cubic TiP (Fm-3m, cubic); DFT (PBEsol); near-Fermi-level density of states (DOS, window half-width ≈ 0.2 eV): 0.631 states/eV per atom; average Fermi velocity: 5.254 10⁵ m/s; modulus of rigidity (Hill average): 86.28 GPa; E_Hill: 216.8 GPa; C11: 359.7 GPa; C12: 42.46 GPa
orthorhombic Ta3W2Mo3 (Pmmm, orthorhombic), +2% (001) biaxial strain, out-of-plane dimension fixed; r2SCAN meta-GGA; near-Fermi-level density of states (DOS, window half-width ≈ 0.2 eV): 0.521 states/eV per atom; E_strain: 23.76 meV atom⁻¹; mean in-plane stress (negative in compression): 11.18 GPa
Sc4PAsBi2 (P2/m), -2% biaxial strain in the (010) plane; r2SCAN+rVV10; near-Fermi-level density of states (DOS, window half-width ≈ 0.2 eV): 0.204 states/eV per atom
cubic Ru7Co (Fm-3m, cubic), +1.6% (001) biaxial strain, out-of-plane dimension fixed; HSE06 hybrid DFT; near-Fermi-level density of states (DOS, window half-width ≈ 0.2 eV): 0.825 states/eV per atom; E_strain: 15.92 meV atom⁻¹; mean in-plane stress (negative in compression): 11.73 GPa
tetragonal TiSe2 (P42/mnm, tetragonal); TASK; near-Fermi-level density of states (DOS, window half-width ≈ 0.2 eV): 0.087 states/eV per atom
tetragonal Ti4CrMoPt2 (P4/mmm, tetragonal); LAK (remark: doubtful: the cells may be in different spin or electronic states, so their differences needn't come from the stated change); near-Fermi-level density of states (DOS, window half-width ≈ 0.2 eV): 0.661 states/eV per atom
cubic Ru3GaC (Pm-3m, cubic); BLYP; near-Fermi-level density of states (DOS, window half-width ≈ 0.2 eV): 1.094 states/eV per atom
CaIrGeSn (Cmc21), at 2 GPa; optB88-vdW; near-Fermi-level density of states (DOS, window half-width ≈ 0.2 eV): 0.397 states/eV per atom
trigonal PbGe3C2 (P3m1, trigonal), -2.25% (11-20) biaxial strain, out-of-plane dimension fixed; MS0; near-Fermi-level density of states (DOS, window half-width ≈ 0.2 eV): 0.096 states/eV per atom; E_strain: 12.97 meV atom⁻¹; mean in-plane stress (negative in compression): -5.269 GPa
orthorhombic FeCoPtPd (Pmmm, orthorhombic); r2SCAN meta-GGA; near-Fermi-level density of states (DOS, window half-width ≈ 0.2 eV): 0.429 states/eV per atom; average Fermi velocity: 5.101 10⁵ m/s; spin polarization near EF: -30.24 %; largest local magnetic moment (spin contribution): 3.280 μ_B
Cu4Si (I4/m), -0.5% uniaxial strain along [110]; r2SCAN+D3(BJ)-ATM; near-Fermi-level density of states (DOS, window half-width ≈ 0.2 eV): 0.245 states/eV per atom; E_strain: 0.127 meV atom⁻¹; uniaxial stress (+ tensile, − compressive): -0.668 GPa
VReFe4 (F-43m); rMS-RPBEl (remark: doubtful); near-Fermi-level density of states (DOS, window half-width ≈ 0.2 eV): 1.256 states/eV per atom; spin polarization near EF: 5.57 %; largest local magnetic moment (spin contribution): 1.724 μ_B
tetragonal Nb5Mn (P4/mmm, tetragonal); TASK; near-Fermi-level density of states (DOS, window half-width ≈ 0.2 eV): 0.868 states/eV per atom
rhombohedral CuHfF6 (R-3, rhombohedral); TM; near-Fermi-level density of states (DOS, window half-width ≈ 0.2 eV): 0.551 states/eV per atom; spin polarization near EF: -100 %; largest local magnetic moment (spin contribution): 0.807 μ_B
InBi (P-6m2), +2% uniaxial strain along [0001]; DFT (PBEsol) (remark: doubtful: the k-mesh, or the interpolation on it, may be too coarse); near-Fermi-level density of states (DOS, window half-width ≈ 0.2 eV): 0.527 states/eV per atom
tetragonal Ca5Mg4Al (P4/mmm, tetragonal); M06-SX; near-Fermi-level density of states (DOS, window half-width ≈ 0.2 eV): 0.491 states/eV per atom
orthorhombic AgAl (Cmcm, orthorhombic); DFT (PBEsol); near-Fermi-level density of states (DOS, window half-width ≈ 0.2 eV): 0.269 states/eV per atom; average Fermi velocity: 10.93 10⁵ m/s
tetragonal TiCu2Zn (P4/mmm, tetragonal); DFT (PBEsol); near-Fermi-level density of states (DOS, window half-width ≈ 0.2 eV): 0.792 states/eV per atom; average Fermi velocity: 4.340 10⁵ m/s
TiO (P-62m), -0.75% biaxial strain in the (0001) plane; GFN1-xTB (tight binding); near-Fermi-level density of states (DOS, window half-width ≈ 0.2 eV): 0.743 states/eV per atom; E_strain: 1.080 meV atom⁻¹; mean in-plane stress (negative in compression): -2.955 GPa
gamma-ZrH, -0.8% biaxial strain parallel to (001); DFT (PBEsol); near-Fermi-level density of states (DOS, window half-width ≈ 0.2 eV): 0.557 states/eV per atom; E_strain: 0.921 meV atom⁻¹; mean in-plane stress (negative in compression): -1.094 GPa
trigonal CoNi3Pd2 (P3m1, trigonal); DFT (PBEsol); near-Fermi-level density of states (DOS, window half-width ≈ 0.2 eV): 1.399 states/eV per atom; spin polarization near EF: -64.97 %; largest local magnetic moment (spin contribution): 1.745 μ_B
monoclinic CGeSi3 (C2/m, monoclinic); DFT (PBEsol); near-Fermi-level density of states (DOS, window half-width ≈ 0.2 eV): 0.117 states/eV per atom
trigonal CoNi3Cu2 (P3m1, trigonal), uniaxially strained by -1.2% along [11-20]; mBEEF; near-Fermi-level density of states (DOS, window half-width ≈ 0.2 eV): 0.812 states/eV per atom; spin polarization near EF: -63.86 %; largest local magnetic moment (spin contribution): 1.890 μ_B
orthorhombic Cr3Fe (Cmcm, orthorhombic); DFT (PBEsol) (remark: doubtful: the cells may be in different spin or electronic states, so their differences needn't come from the stated change); near-Fermi-level density of states (DOS, window half-width ≈ 0.2 eV): 1.151 states/eV per atom
tetragonal SrRu2Pb2 (I4/mmm, tetragonal); HSE06 hybrid DFT; near-Fermi-level density of states (DOS, window half-width ≈ 0.2 eV): 0.343 states/eV per atom
cubic PuRh3 (Pm-3m, cubic); r2SCAN-L (remark: doubtful); near-Fermi-level density of states (DOS, window half-width ≈ 0.2 eV): 2.847 states/eV per atom
fcc Fe (Fm-3m), -1% uniaxial strain along [110]; r2SCAN+SOC; near-Fermi-level density of states (DOS, window half-width ≈ 0.2 eV): 0.799 states/eV per atom; largest local magnetic moment (spin contribution): 2.843 μ_B; highest atom-resolved orbital moment mL in absolute value: 0.039 μ_B; vs observed: unstrained Fe (fcc, Fm-3m): ordered moment 0.7 μB (for Fe, metastable fcc phase)
L12 Pt3Ag (Pm-3m), +2.25% uniaxial strain along [111]; DFT (PBEsol); near-Fermi-level density of states (DOS, window half-width ≈ 0.2 eV): 0.924 states/eV per atom; average Fermi velocity: 4.148 10⁵ m/s; E_strain: 5.651 meV atom⁻¹; uniaxial stress (+ tensile, − compressive): 5.291 GPa
tetragonal LaAgGa2Al (I-4m2, tetragonal); BEEF-vdW; near-Fermi-level density of states (DOS, window half-width ≈ 0.2 eV): 0.282 states/eV per atom
rock-salt ZrN (Fm-3m, cubic), [001], [110] shear strain component = +2.25%; DFT (PBEsol); near-Fermi-level density of states (DOS, window half-width ≈ 0.2 eV): 0.323 states/eV per atom; average Fermi velocity: 10.28 10⁵ m/s; E_strain: 1.901 meV atom⁻¹; shearing stress: 2.468 GPa
monoclinic Y3Pd2Hg4 (C2/m, monoclinic); MS-B86bl; near-Fermi-level density of states (DOS, window half-width ≈ 0.2 eV): 0.496 states/eV per atom
rhombohedral SmSeF (R-3m, rhombohedral); DFT (PBEsol); near-Fermi-level density of states (DOS, window half-width ≈ 0.2 eV): 2.638 states/eV per atom; spin polarization near EF: 99.80 %; largest local magnetic moment (spin contribution): 5.185 μ_B